O2 Pb1 S2 Sr1 Zn2 in P3m1, two-dimensional structure, number of layers: 1 by HSE06 (remark: doubtful) => electron affinity χ 6.00 eV
Hf1 S6 Sn1 Ti1 in R3, two-dimensional structure, thickness of 2 layers by MS1 (remark: doubtful: the cells may differ in a second way, such as a distortion that only some of them made, so their differences needn't come from the stated change) => electron affinity χ 5.85 eV
CdInPS in R3m, (11-20) surface, 4.1 Å film by r2SCAN => electron affinity χ 3.54 eV
I6 Mg2 Sr1 in C2/m, two-dimensional structure, thickness of 2 layers by mTASK => electron affinity χ 1.06 eV